DFT results

A Cr dopant on an Al site (CrAl) in wurtzite aluminium nitride (charge +1, spin 1, about C3v symmetry, nucleus: Al with 4 N at 1.87 to 1.94 Å, 3.07 Å from the atom with the most spin, mean of 3 alike) was studied in HSE (remark: the isotropic part lacks core polarization), where its ²⁷Al principal hyperfine constant Aii (smallest in magnitude) equals 6.76 MHz, its intermediate-magnitude principal value of the ²⁷Al hyperfine tensor equals 7.02 MHz and its largest-magnitude principal value of the ²⁷Al hyperfine tensor equals 10.1 MHz.
Within HSE, a complex of a Hf dopant on an Al site and a Zr dopant on an Al site (HfAl–ZrAl) in sapphire (aluminum(III) oxide) (charge -1, spin 1/2, about C1 symmetry, nucleus: Al with 6 O at 1.82 to 1.99 Å, 3.23 Å from the atom with the most spin) (remark: the isotropic part lacks core polarization) is found to have a ²⁷Al principal hyperfine constant Aii (smallest in magnitude) of 17.8 MHz, an intermediate-magnitude principal value of the ²⁷Al hyperfine tensor of 18.1 MHz and a largest-magnitude principal value of the ²⁷Al hyperfine tensor of 19.2 MHz.